With r2SCAN+rVV10, we obtain for the reaction N-H* + GaMe3 → N-GaMe2* + CH4 (first ligand exchange) on β-Si3N4(0001) with 6.0 NH2 and 6.0 NH per nm² (1.50 nm² cell) a Ga-N bond length of the newly formed bond in the product of 1.82 Å.